First-principles data

According to ωB97M-V//ωB97X-D3(BJ), gaseous Ti(OMe)3(OSiMe3) (name: trimethoxo(trimethylsiloxo)titanium) has a change in the cation's energy on relaxing from the neutral's geometry of -0.90 eV.